Computed values

clean Al(111) surface, band of the antisymmetric N-C stretch of CH3 bonded to N (mixed with the rock of CH3 bonded to N; the higher in wavenumber of 2 such; one mode per cell) at the reacting site before the step SiMe3* → SiMe2* + Me* (earlier: SiMe3(NMe2) dissociates at its bond to NMe2), 1.1 nm² surface cell | r²SCAN+rVV10 (remark: such values missed their lab check in r2SCAN+rVV10) | vibrational frequency in the harmonic approximation 1112 cm-1
a Si dangling bond (backed by three Si) near the interface of Al2O3 on Si(001), 0.5 Å into the Si from interface 2, the lower (001) face of Si against Al2O3, total charge 0, reaction: Si-H + H′2 → Si-H′ + HH′ | r²SCAN+rVV10 (remark: one path at one site in one model; the same calculation in HSE06 missed its lab check) | energy of the initial state with respect to a lone neutral passivated site and a free H₂ molecule -0.04 eV | saddle-point energy measured from the neutral passivated site and a gas-phase H₂ molecule at infinite separation 2.54 eV | final-state energy relative to the isolated neutral passivated site and gas-phase H₂ 0.07 eV
ZnInGaO₄ (R3m), B_Ga defect, 1×10²⁰ cm⁻³ of off-center boron in the +2 charge state, ordered host model, no scattering by free electrons or holes | HSE06 (partly with r²SCAN force constants) + T-matrix and Boltzmann transport (remark: the same calculation in r2SCAN missed its lab check on dopants that give free carriers; the defect's scattering is probably a little low; the real, disordered material conducts heat much less well) | average inverse relaxation time for phonon-defect scattering at 2 THz 52 ns⁻¹
an α-In2Se3-type monolayer of AlInTe3 (Te-Al-Te-In-Te from the bottom), relaxed from a polar start, fourfold metal below and sixfold above | DFT (PBEsol) (remark: not checked against measurements; another form is lower than the polar one) | valence-band maximum (VBM) vs. vacuum above the slab -5.342 eV | EC − E_vac,top -4.757 eV
the reaction Si2H6* → SiH3SiH2* + H* on Ru(0001) precovered with 2.5 acac per nm², 1.59 nm² cell, acac: acetylacetonate | r²SCAN+rVV10//rev-vdW-DF2 (remark: the same calculation in rev-vdW-DF2 missed its lab check on clean surfaces' barriers; any barrier to entering the layer is left out; the top lies below the separated reactants or products) | Ea,app (from the gas-phase reactant) -4.98 eV
thermal ALD of Ti₅Si₃ on Si/Ti-terminated Ti₅Si₃(0001) using TiF₄ and then Si₃H₈, doses: 10 Pa for 2 s then 100 Pa for 10 s, with 5 s purges | a mean-field microkinetic model on r²SCAN+rVV10//rev-vdW-DF2 (worse than guessing on published processes) (remark: this model missed its lab check; some by-products' volatility is assumed; no growth of Ti5Si3; that may be false, as this functional puts deposition too far uphill; not yet steady) | net Si atom uptake per ALD cycle at 200 °C 0.19 atoms/nm² | net Ti atom uptake per ALD cycle at 200 °C 0.093 atoms/nm²
NH₄⁺-assisted cleavage by F⁻ of the Si–N bond in a Si(CH₃)(OH)₂-NHSiH₃ cluster representing SiCN in water, microsolvated by 3 additional H2O, c(preassociated etchant) = 1 mol/L, associative path | B3LYP-D4/C-PCM (remark: this method missed its lab check; ωB97M-V's Si-N barriers are far below those from measured etch rates) | Gibbs free energy at 25 °C of the upper point relative to the lower point (points taken from the ωB97M-V barrier) 75.8 kJ mol⁻¹
interstitial H near the interface of pseudomorphic Al0.5Ga0.5N on GaN(0001), 2.6 Å into the Al0.5Ga0.5N from interface 2, the N face, (000-1), of GaN against Al0.5Ga0.5N, bonded to 1 Ga + 1 N at charge +1, bonded to 1 Al + 2 Ga at charge -1 | TASK (remark: one site in one model; a metastable level in HSE06; the same calculation in HSE06 missed its lab check) | ε(0/-1) − E_VBM, GaN 1.25 eV